Simulation summary

With r2SCAN+SOC, we obtain for the niobium ruthenium carbide NbRu5C4 in P4/mmm (remark: doubtful) a density of states within about 0.2 eV of the Fermi level of 0.584 states/eV per atom.